Simulation summary

Q: What does r2SCAN give for Co2PdSiO4 in Fmm2 (+3% biaxial strain in the (001) plane)?
A: The volume per atom is 12 Å³/atom.

Task: estimate the MACE-MPA-0 (machine-learned potential) result for Ge7Si6C3 in R3m.
Answer: wavenumber of the lowest-lying optical phonon at the Brillouin zone centre (negative if imaginary) 33.23 1/cm

Q: What does LDA give for MnLaNP in P4/nmm (-1.5% biaxial strain in the (001) plane)?
A: The net magnetization is 0.1 Bohr magnetons per atom.

Task: estimate the HSE06 result for RuLiSrBaO6 in F-43m.
Answer: E_form -1.8 eV/atom

Q: What does HISS give for Fe2PtAgNi4 in P4/mmm?
A: The calculated electronic band gap is 0.0 eV.

Q: What does RPA@r2SCAN give for Ta2W5 in R-3m?
A: The E_form is -0.1 eV/atom.

Q: What does RPA@PBEsol give for Rh3Ga in I4/mmm (remark: doubtful: it includes the strain energy of another functional's geometry)?
A: The E_form is -0.4 eV/atom.

Q: What does r2SCAN give for Mg2Au2Ga in P4/mbm?
A: The electronic density of states near the Fermi level (within about 0.2 eV) is 0.302 states/eV per atom and the total energy with respect to the Immm structure is 7.36 meV per atom.

Q: What does r2SCAN give for InMo3O9 in P6mm (+3.6% uniaxial strain along [0001])?
A: The unit-cell parameter a is 7.248 angstrom, the c-axis lattice parameter is 4.196 angstrom, the D_calc is 4.755 g cm⁻³, the average nearest-neighbor distance is 1.883 angstrom, the shortest Mo–neighbor distance in the first coordination shell is 1.704 angstrom and the longest Mo–neighbour distance in the first coordination sphere is 1.924 angstrom.

Task: estimate the vdW-DF3-opt2 result for Cu2Te in C2/m.
Answer: electronic density of states near the Fermi level (within about 0.2 eV) 0.247 states/eV per atom

Task: estimate the r2SCAN result for Ag3TeO3F3 in R3 (on the lattice of Ag3SeO3F3).
Answer: calculated direct band gap 0.410 eV

Q: What does r2SCAN give for NiCr3 in Pm-3n (+0.5% biaxial strain in the (001) plane)?
A: The D_calc is 8.050 g cm⁻³, the average nearest-neighbor distance is 2.289 angstrom, the shortest Ni–neighbor distance in the first coordination shell is 2.484 angstrom, the longest Ni–neighbour distance in the first coordination sphere is 2.497 angstrom and the lattice strain perpendicular to the (001) planes is -0.320 %.